DFT results

[rev-vdW-DF2//r²SCAN+rVV10] (011̄2) facet of InF₃, reaction In* + 3 F* + 2 Ga(NMe2)3(g) → In vacancy + InF(NMe2)2(g) + 2 GaF(NMe2)2(g) at a top In atom (originally bonded to 6 F), 1.17 nm² surface cell (remark: r2SCAN+rVV10 missed its lab check on which materials etch): overall reaction energy, normalised to the number of atoms removed = 3.74 eV
[transition-state theory on r²SCAN+rVV10] non-crystalline HfO₂ with 6.7 surface OH groups per square nanometer, reaction [C6H13S]* + HfCl4 → Cl* + [C6H13S]HfCl3 at a full inhibitor layer of hexanethiol (bound by HexSH + OH* → C6H13S* + H2O; 4.2 per nm²), in-plane cell area 1.19 nm², pressure of the gas 10 Pa (remark: not checked against measurements; from a constrained structure, not a true saddle; in the adsorbed product the ligand only bridges to the surface; one patch of a glass that a learned potential made; other bonds change too; the top may be a constrained point on the way into the layer; with estimated vibrations): lg(k_rev/s⁻¹), T = 250 °C = 5.7
[r²SCAN] a-InGaZnO₄ (cooling rate 270 K/ps), Zn atom (bonded to 3 O and 1 H; to 4 O without the defect; 1.83 Å from the defect) at an O vacancy holding two H (charge 0; as two H on metals; the missing O was bonded to 1 In, 1 Ga and 2 Zn; nearest metals Ga at 1.9 Å, Zn at 2.1 Å, Zn at 3.1 Å, In at 3.3 Å and In at 3.4 Å) (remark: such values missed their lab check; a learned potential made the glass; includes a lasting rearrangement of the glass): zinc-67 quadrupolar coupling C_Q = -22.1 MHz, asymmetry parameter η of the electric field gradient tensor = 0.89
[r²SCAN with spin–orbit coupling + Boltzmann transport with a constant relaxation time] Nb₂GaC MAX phase (space group P6₃/mmc, hexagonal), relaxed using the r2SCAN functional (remark: the same calculation in r2SCAN missed its lab check on Hall coefficients for a constant mean free path; a component's sign depends on the scattering that is assumed; so anisotropic that a polycrystal's value can lie far from the mean): weak-field ordinary Hall coefficient at 295 K with the magnetic field along the a axis = -3.67 ×10⁻¹⁰ m³/C, ordinary part of the weak-field Hall coefficient at 295 K for H//c (RH < 0 if electron-like) = 0.078 ×10⁻¹⁰ m³/C, ordinary Hall effect (OHE) coefficient averaged over orientations at 295 K (weak field, negative for electrons) = -2.42 ×10⁻¹⁰ m³/C
[r²SCAN-D4//ωB97X-D3(BJ)] gas-phase ion-pair formation e⁻ + TiF4(NMe3) → TiF4⁻ + NMe3⁺ + e⁻ (remark: not checked against measurements): thermochemical threshold at 0 K = 7.28 eV
[HSE06 ΔSCF on r²SCAN geometries] amorphous In-Zn oxide (In:Zn = 1:5), Zn atom (with a share of the trapped electrons; neighbours O at 1.92 and 2.03 Å; H at 2.01 Å; nearest metal Zn at 2.44 Å; 2.01 Å from the defect) at an O vacancy holding one H (charge -1; as H on metal; the missing O was bonded to 4 Zn; nearest metals Zn at 1.8 Å, Zn at 1.9 Å, Zn at 2.1 Å, Zn at 2.7 Å and Zn at 3.1 Å) (remark: not checked against measurements; a learned potential made the glass; it may ionize in a larger cell; metals trap two of the electrons, and in HSE06 such forms are almost never as stable as charge +1; without the cell's charged background, about 0.2 eV higher per unit of positive charge): Zn 2p core-level binding energy shift relative to the Zn average in the defect-free film = 0.31 eV
[r²SCAN+rVV10] bare ruthenium(0001), inhibitor layer of butanethiol (bound by BuSH → C4H9S* + ½ H2), 1.57 nm² supercell (remark: this method missed its lab check on layers' densities and losses): mean reaction energy of the molecules added between 0 and 0.6 per nm² = -2.93 eV, mean reaction energy of the molecules added between 0.6 and 1.3 per nm² = -2.84 eV, mean reaction energy of the molecules added between 1.3 and 1.9 per nm² = -2.78 eV, mean reaction energy of the molecules added between 1.9 and 2.5 per nm² = -2.72 eV, mean reaction energy of the molecules added between 2.5 and 3.8 per nm² = -2.36 eV, mean reaction energy of the molecules added between 3.8 and 4.4 per nm² = -2.24 eV
[PBEsol ΔSCF on r²SCAN geometries] diamond-cubic Ge (space group Fd-3m), P on Ge's site next to interstitial H, at the measured lattice, charge 0, atom: Ge with 1 P at 2.38 Å and 3 Ge at 2.45 to 2.47 Å, 2.4 Å from the defect (remark: such values missed their lab check; one k-point can split like atoms by about 0.3 eV): Ge 2p core-level binding energy shift from the defect-free crystal = 0.22 eV
[PBEsol + Landauer transport] bcc W(110) / 4 atomic planes of hcp Ti(0001) / hcp Ru(0001) junction, stacking sequence from the bottom, 10:9:12 surface-cell match, coherency strain at most 3.8%, relative azimuthal rotation of close-packed rows between neighbours 0° then 29° (remark: the same calculation in r2SCAN missed its lab check on sharp joins of pure metals; an idealized interface): specific resistance (resistance × area) = 3.04 fΩ m², ⟨R⟩ for electrons impinging from the bottom W lead = 70.6 %, mean probability of electron backscattering into the upper Ru for incidence from that side = 85.1 %, Landauer conductance divided by cross-sectional area = 0.2558 ×10¹⁵ S/m²
[DD-PBE0 on HSE06 geometries] 4H-SiC (space group P6₃mc, hexagonal), Vac_{Si}–Ti_{Si} pair, 4H polytype, charge -3, spin 1/2, on the hexagonal site of Si and the quasi-cubic site of Si, about C1 symmetry, nucleus: Ti with 4 C at 1.85 to 2.19 Å, part of the defect, 4.32 Å from the atom with the most spin (remark: transition-metal guests' couplings missed their lab check): ⁴⁷Ti isotropic hyperfine coupling constant = 0.08 MHz, anisotropic HFCC b(⁴⁷Ti) in A∥ = A_iso + 2b = -0.19 MHz
[r²SCAN+rVV10] Ir2/Pt(111), lowest-energy structure found, unreacted with the surface (remark: this method missed its lab check; the program warned about an electronic state): ΔE per atom relative to bulk metal = 2.05 eV, Eb = (E_slab + n E_atom − E_cluster/slab)/n = 5.52 eV
[r²SCAN+rVV10] monoclinic (P21/c) ZrO₂ with Nb on 6.25% of cation sites and N on 3.12% of anion sites, fully relaxed Zr₃₀Nb₂O₆₂N₂ supercell, one special quasi-random structure: average QTAIM atomic charge of Nb = 2.77 e, average QTAIM atomic charge of Zr = 2.68 e, average QTAIM atomic charge of O = -1.33 e, average QTAIM atomic charge of N = -1.59 e
[transition-state theory on optB88-vdW//r²SCAN+rVV10] non-crystalline SiO₂ with 4.1 surface OH groups per square nanometer, trichloro(cyclopentadienyl)hafnium adsorbed on a full inhibitor layer of (dimethylamino)trimethylsilane (bound by SiMe3(NMe2) + H* → SiC3H9* + C2H7N; 2.8 per nm²), less one molecule per cell,, 1.45 nm² supercell (remark: not checked against measurements; one patch of a glass that a learned potential made; the slab has a lower form; with estimated vibrations): Arrhenius activation energy of molecular desorption at 250 °C = 0.85 eV, log10 of the rate constant for non-dissociative desorption in s⁻¹ at 150 °C = 7.6, log10 of the rate constant for non-dissociative desorption in s⁻¹ at 250 °C = 9.5, log10 of the rate constant for non-dissociative desorption in s⁻¹ at 350 °C = 10.8
[ωB97M-V//ωB97X-D3(BJ)] dissociative (e,2e) ionization of gas-phase Mg(OH) to OH⁺ and neutral Mg (remark: not checked against measurements): thermochemical threshold at 0 K = 15.82 eV
[r²SCAN+rVV10] clean (010) face of beta-Ga₂O₃, etch step HF(g) → F (on 1 Ga) + H (on 1 O) (HF splitting its H-F bond, starting over Ga and O), 1.37 nm² surface cell (remark: the surface is metastable, as it has a lower form): zero-point energy difference, product minus isolated reactants = 0.12 eV
[HSE06 on r²SCAN+rVV10 geometries] Pca2₁ HfO₂ with Gd on 3.12% and Ta on 3.12% of the cation sites, zero stress, single Hf₃₀GdTaO₆₄ SQS cell, homogeneous polarization switching with polar and spacer layers interchanged (remark: another path to the same state is lower; 4f levels left out): computed E_gap (at the transition state) = 5.82 eV